Calculated properties

- SrW5Si3 in Pmma, treated as non-magnetic: DFT-r2SCAN E_f -0.2 eV atom⁻¹
- LiMnMoO4F in Cc: DFT-r2SCAN E_f -2.4 eV atom⁻¹
- TiGeRuO6 in P21: DFT-r2SCAN calculated min. direct gap 0.86 eV
- (100)-oriented Ni4Si3 surface in I-43d, treated as non-magnetic: DFT-r2SCAN (remark: perhaps lowered by a distortion) surface energy per unit area 1.1 J m-2
- SnWSe5 in P1: r²SCAN+rVV10 calculated electronic band gap 0.9 eV
- TiGa3Si2 in P6/mmm: DFT-r2SCAN density 5.57 g cm⁻³, energy relative to competing phases 256 meV per atom, crystal binding energy relative to isolated atoms 3.77 eV atom⁻¹, DOS at EF 0.33 per eV per atom
- ZrTiO3 in C2: r²SCAN+U mean atomic volume 12 Å3/atom
- GaMo3O6 in P-1, treated as non-magnetic: DFT-r2SCAN mean atomic volume 12 Å3/atom